A15 V3Al
functional: r²SCAN
volumetric mass density: 5.446 g/cc
average distance from each atom to its closest neighbor: 2.464 Å
a-axis lattice constant: 4.786 Å
avg. NN distance at the Al site (12 neighbors): 2.676 Å
expt.: a = 4.829 Å (A15)

SrPdBr6 (space group #166)
functional: rev-vdW-DF2
remark: without LO-TO splitting
highest optical phonon frequency at Γ: 233 cm⁻¹

CaSc2In3 (space group #123)
functional: PET-MAD-S 1.6 (machine-learned potential)
bulk modulus B0: 54 GPa

TiNbMo4 (space group P-3m1)
functional: SCAN+rVV10
electronic density of states near the Fermi level (within about 0.2 eV): 0.729 states/eV per atom

MgP2 (space group Pna21)
functional: GGA-PBEsol
static dielectric constant κ: 9.7

ordered ZnS0.4Te0.6 (space group #119)
functional: PBEsol+D3(BJ)
directionally averaged hole effective mass (harmonic mean): 0.242 mₑ

Ag2CdZrS4 (space group #121)
functional: PET-MAD-S 1.6 (machine-learned potential)
remark: without LO-TO splitting
highest optical phonon frequency at Γ: 363 cm⁻¹

ordered Ga0.5Al0.5P0.75Sb0.25 (space group #35)
functional: r²SCAN
electron effective mass m*: 0.22 mₑ